[DFT (PBEsol)] Fe2YO (Imma) (remark: doubtful): formation enthalpy = -0.56 eV/atom
[DFT-LDA] Al2Sr2O5 (P4/mmm) (remark: doubtful: it includes the strain energy of another functional's geometry): formation enthalpy = -3.29 eV/atom
[DFT (r2SCAN)] Ti2Zr2Si3GeTe4 (Pm) (remark: doubtful: it includes the strain energy of another functional's geometry): formation enthalpy = -0.74 eV/atom
[rev-vdW-DF2] Sn3ZrS3Se5 (Cm): formation enthalpy = -0.64 eV/atom
[DFT (r2SCAN)] KTi2PbO6 (C2/c): formation enthalpy = -2.55 eV/atom
[WC] Si3As4 (P-43m): formation enthalpy = -0.01 eV/atom
[PET-MAD-S 1.6 (machine-learned potential)] AgIrLa (Imma): formation enthalpy = -0.38 eV/atom
[SevenNet-l3i5 (machine-learned potential)] CrB3 (R-3m): formation enthalpy = -0.31 eV/atom
[DFT (r2SCAN)] Ni2Nb2GeSi (Pmc2_1): formation enthalpy = -0.65 eV/atom
[MS2] MgTlSbBr6 (P-31m) (remark: doubtful: it includes the strain energy of another functional's geometry): formation enthalpy = -1.01 eV/atom
[DFT (r2SCAN)] α-Pd3Nb: formation enthalpy = -0.45 eV/atom
[DFT (r2SCAN)] Pb2SrBa3O8 (Amm2): formation enthalpy = -2.24 eV/atom